r2SCAN+rVV10 gives trifluoramine oxide (space group P2₁/c, no. 14) a formation energy of -0.61 eV per atom.
r²SCAN predicts that PbO2 (space group Fm-3m) has a formation energy of -0.83 eV per atom. Measurements on PbO2 (tetragonal, P42/mnm) find a formation enthalpy of -276.6 kJ/mol (293 K).
r²SCAN predicts that NdZn₂GaGe (space group I4mm, no. 107) has a formation energy of -0.52 eV per atom.
PBEsol predicts that Nb₅P₃ (space group I4/mcm, no. 140) has a formation energy of -0.89 eV per atom.
HSE06 gives Y3C2Cl (space group P-3m1) a formation energy of -0.99 eV per atom.
r²SCAN gives Sc2HfTi6 (space group P6/mmm) a formation energy of 0.03 eV per atom.
r²SCAN predicts that LiGaO2 (space group Cm) has a formation energy of -2.19 eV per atom.
r2SCAN+rVV10 gives PrBi₂ (space group P2₁/c, no. 14) a formation energy of -0.79 eV per atom.
r2SCAN+rVV10 gives Be₂SeS (space group Pmn2₁, no. 31) a formation energy of -1.08 eV per atom.
r²SCAN gives Zn₂BiSb₃ (space group P2₁/c, no. 14) a formation energy of -0.06 eV per atom.
r²SCAN predicts that wurtzite cadmium oxide has a formation energy of -1.18 eV per atom. In experiments on CdO (cubic, Fm-3m), the formation enthalpy is -258.4 kJ/mol, or -1.339 eV/atom (298 K).
r2SCAN+rVV10 gives CsAgSe (space group P4/nmm) a formation energy of -0.79 eV per atom.
r²SCAN gives garnet-type Na₃Li₃Fe₂F₁₂ a formation energy of -2.94 eV per atom.
r2SCAN+rVV10 gives HgGa₂Si₆Se₂ (space group R3̄m, no. 166) a formation energy of -0.22 eV per atom.
r²SCAN gives Cs₄Hg₃Cd₃Te₆S₂ (space group C2, no. 5) (NM calculation) a formation energy of -0.79 eV per atom.
r²SCAN predicts that SnGe6Si (space group I-42m) has a formation energy of 0.03 eV per atom.